Calculated properties

At the ωB97X-D3(BJ) level, the gas-phase reaction MoO2Br2 + Si(OCH3)(OSiH3)3 → MoO2(OSi(OSiH3)3)Br + CH3Br (second reactant: a molecular model of a methoxy group; surface modeled: silica) shows a first reactant's reacting Mo–Br bond length of 2.38 Å, a Mayer bond order (MBO) of the reactive Mo–Br bond in the first reactant of 1.03, an atomic charge of Mo in the first reactant from Hirshfeld population analysis of 0.83 e, a second reactant's reacting C–O bond length of 1.42 Å, a second-reactant Mayer bond order for the C–O bond that undergoes reaction of 0.87 and a net atomic charge of C in the second reactant from Hirshfeld analysis of -0.02 e. At the ωB97X-D3(BJ) level, the gas-phase insertion MoO2Br2 + SiCl2 → MoO2(SiBrCl2)Br (remark: a species has a lower, rearranged form) shows a molybdenum–bromine distance across the broken bond in the product of 3.77 Å, a Mo–Br Mayer bond order in the product (broken bond) of 0.06, a Mo–Si internuclear separation for the product's new bond of 2.53 Å, a Mo–Si Mayer bond order in the product (new bond) of 0.89, a Si–Br internuclear separation for the product's new bond of 2.19 Å and a Si–Br Mayer bond order in the product (new bond) of 1.20. At the ωB97X-D3(BJ) level, the gas-phase reaction MoO2Br2 + SiCl(OSiH3)3 → MoO2BrCl + SiBr(OSiH3)3 (second reactant: a molecular model of a chloride; surface modeled: silica) shows a first reactant's reacting Mo–Br bond length of 2.38 Å, a Mayer bond order (MBO) of the reactive Mo–Br bond in the first reactant of 1.03, an atomic charge of Mo in the first reactant from Hirshfeld population analysis of 0.83 e, a second reactant's reacting Si–Cl bond length of 2.06 Å, a second-reactant Mayer bond order for the Si–Cl bond that undergoes reaction of 1.12 and a Hirshfeld charge of the reacting Si atom in the second reactant of 0.57 e. At the ωB97X-D3(BJ) level, the transition state of the gas-phase ligand exchange MoO2Br2 + SiCl4 → MoO2BrCl + SiBrCl3 (singlet path) shows a d(Mo–Br) of the breaking bond of 2.58 Å, a Mo-Br Mayer bond order (breaking bond) of 0.65, a d(Si–Cl) of the breaking bond of 2.30 Å, a Si-Cl Mayer bond order (breaking bond) of 0.70, a r(Mo–Cl) for the bond being formed of 2.51 Å and a Mayer's bond order for the nascent molybdenum-chlorine bond of 0.57.